## TaO₁.₈₂N₀.₄₅–4H-SiC interface
r2SCAN with hybrid band edges results
remark: a learned potential made the glass; this method failed a lab check: barrier for electrons
conduction band offset (CBO, the insulator relative to the semiconductor): -0.05 eV

## film of tetragonal Bi₂O₂Se(101) on wurtzite-kesterite Ag₂ZnSiS₄(010)
r2SCAN+rVV10 results
work of separation: 0.53 J m-2
shortest interatomic distance across the interface: 1.94 Å
interface dipole: -1.54 eV

## Al₂O₃/Al₃Ta interface
r2SCAN results
remark: a learned potential made the glass; this method failed a lab check: effective work function on HfO₂
metal gate effective work function: 3.681 eV

## Fe₃Si/β-Ga₂O₃(100) interface
r2SCAN with HSE06 band edges results
remark: this method failed its lab check
n-type SBH: 0.28 eV
p-type SBH: 3.90 eV

## Hf₅Ge₃/AlGaN₂(0001) interface
r2SCAN with HSE06 band edges results
remark: this method failed its lab check
n-type SBH: 0.83 eV
p-type SBH: 3.35 eV

## chalcopyrite CuAlTe₂(103)/tetragonal CuInSe₂(103) interface, coincidence cell 2
r2SCAN+rVV10 with HSE06 band edges results
remark: not checked against measurements
valence band offset ΔE_v (positive if lower in the substrate): 0.30 eV
conduction band offset ΔE_c (positive if lower in the substrate): 1.66 eV

## film of D03 Fe₃Si(100) on orthorhombic PdP₂O₆(210)
r2SCAN+rVV10 results
shortest interatomic distance across the interface: 1.95 Å
interface dipole: -3.71 eV

## film of orthorhombic HfSi(210) on cubic HfC(100)
r2SCAN+rVV10 results
work of separation: 1.99 J m-2
shortest interatomic distance across the interface: 1.93 Å
contact potential difference: -0.03 eV

## orthorhombic Cu₂GeTe₃(010) on a cubic CdS(110) substrate
r2SCAN+rVV10 with HSE06 band edges results
remark: this method failed a lab check: a barrier's change between two metals on one substrate
n-type SBH: 0.41 eV
p-type SBH: 1.70 eV

## film of hexagonal NbAu₂(112̄0) on monoclinic Zn₃Mo₂O₉(001)
r2SCAN+rVV10 results
remark: this method failed a lab check: work of separation
work of separation: 1.66 J m-2

## cubic Laves phase YRh₂(100) on a cubic Cu₃VS₄(100) substrate
r2SCAN+rVV10 with HSE06 band edges results
remark: this method failed a lab check: a barrier's change between two metals on one substrate
n-type SBH: 0.80 eV
p-type SBH: 1.20 eV

## 1L HfSe₂ contacted by VS₂
r2SCAN+rVV10 with HSE06 band edges results
remark: this method failed a lab check: a barrier's change between two contacts, against spectra
n-type SBH: 0.767 eV
p-type SBH: 0.369 eV

## Rh(111) bonded to MgSiN₂(010) (β-NaFeO2 type)
r2SCAN+rVV10 results
remark: this method failed its lab check
work of separation: 2.31 J m-2
work of adhesion (capped at twice the metal surface energy): 2.31 J m-2
contact angle θ: 98 degrees

## In₀.₇₅Al₀.₂₅As₀.₅₆₂₅P₀.₄₃₇₅/InP heterojunction, coherently strained to (001)-oriented InP
HSE06+SOC results
conduction band offset ΔE_c (positive if lower in the first layer): -0.076 eV
valence band offset ΔE_v (positive if lower in the second layer): 0.155 eV
calculated bandgap of the first layer: 1.305 eV
calculated bandgap of the second layer: 1.384 eV

## PdSi/Si(100) interface, with segregated H
r2SCAN results
interface energy per unit area: 1.05 J m-2

## Zr₆FeAl₂/AlAs(001) interface
r2SCAN results
interface energy per unit area: -0.04 J m-2